Calculated properties

compound, symmetry, case, method, remark, m_e* [m₀], observed
CdSn3O4, C2/m, -, LDA, -, 0.51, -
fluorite-type SnO2, -, on the lattice of ZrO2, r2SCAN, -, 0.14, unstrained SnO2 (P42/mnm): electron mass 0.3 m_e (density-of-states)
SnTiCa2O6, P4/mmm, -, r2SCAN, doubtful, 0.69, -
ilmenite-type NiMnO3, -, -0.8% biaxial strain in the (11-20) plane, PBE+U, doubtful, 2.57, -
W2TeO9, Cmmm, -, GLLB-SC, doubtful, 0.38, -
ordered CdS0.75Se0.25, P3m1, -0.5% biaxial strain in the (0001) plane, PBE, -, 0.10, -
BaCaYPO6, F-43m, -, PBE, -, 0.94, -
Zr2CaSrO6, Imm2, -, LDA, -, 0.70, -
NbTl3Se4, I-43m, -, WC, doubtful, 1.25, -
Zn2Cd4SSe5, P3m1, "-1.5% biaxial strain in the (0001) plane, other dimensions held", PBEsol, -, 0.07, -
YGa3N4, Cm, -, WC, -, 0.16, -
InGaY2N4, I-4m2, on the lattice of Y2ScInN4, MS2, -, 0.16, -